scalar-relativistic Hartree-Fock run on an isolated pair of neutral Mg and Re atoms, lowest electronic state found, spin-unrestricted (remark: unlike r2SCAN's) finished: number of spin-up minus spin-down electrons with the atoms 0.5 Å apart = 3, number of spin-up minus spin-down electrons with the atoms 1 Å apart = 3, number of spin-up minus spin-down electrons with the atoms 1.2 Å apart = 3, number of spin-up minus spin-down electrons with the atoms 1.3 Å apart = 3, number of spin-up minus spin-down electrons with the atoms 1.8 Å apart = 5, number of spin-up minus spin-down electrons with the atoms 2 Å apart = 5
scalar-relativistic r2SCAN run on free pair of neutral chromium and indium atoms, lowest electronic state found, spin-unrestricted finished: number of spin-up minus spin-down electrons with the atoms 2.4 Å apart = 5, number of spin-up minus spin-down electrons with the atoms 2.6 Å apart = 5
scalar-relativistic MP2 run on free pair of neutral carbon and tungsten atoms, lowest electronic state found, spin-unrestricted (remark: unlike r2SCAN's) finished: number of spin-up minus spin-down electrons with the atoms 0.6 Å apart = 0.00, number of spin-up minus spin-down electrons with the atoms 0.7 Å apart = 0.00, number of spin-up minus spin-down electrons with the atoms 0.8 Å apart = 4
scalar-relativistic r2SCAN run on free pair of neutral sulfur and nickel atoms, lowest electronic state found, spin-unrestricted (remark: spin-contaminated, so the true ground state's may differ) finished: number of spin-up minus spin-down electrons with the atoms 0.2 Å apart = 0.00
scalar-relativistic CCSD(T) run on free pair of neutral molybdenum and lead atoms, lowest electronic state found, spin-unrestricted (remark: unlike r2SCAN's) finished: number of spin-up minus spin-down electrons with the atoms 1.4 Å apart = 0.00
scalar-relativistic r2SCAN run on free pair of neutral helium and calcium atoms, lowest electronic state found, spin-unrestricted finished: number of spin-up minus spin-down electrons with the atoms 3.25 Å apart = 0.00, number of spin-up minus spin-down electrons with the atoms 3.5 Å apart = 0.00, number of spin-up minus spin-down electrons with the atoms 3.75 Å apart = 0.00
scalar-relativistic r2SCAN run on free pair of neutral silicon and zinc atoms, lowest electronic state found, spin-unrestricted finished: number of spin-up minus spin-down electrons with the atoms 1.4 Å apart = 2, number of spin-up minus spin-down electrons with the atoms 1.5 Å apart = 2, number of spin-up minus spin-down electrons with the atoms 1.6 Å apart = 2, number of spin-up minus spin-down electrons with the atoms 1.8 Å apart = 2, number of spin-up minus spin-down electrons with the atoms 2 Å apart = 2, number of spin-up minus spin-down electrons with the atoms 2.2 Å apart = 2
scalar-relativistic Hartree-Fock run on free pair of neutral technetium and tantalum atoms, lowest electronic state found, spin-unrestricted (remark: unlike r2SCAN's) finished: number of spin-up minus spin-down electrons with the atoms 0.4 Å apart = 4